Calculated properties

SevenNet-0 (machine-learned potential) gives rhombohedral ordered PdGe0.25Si0.75 (No. 146) a single-crystal elastic constant C44 of 12.39 GPa.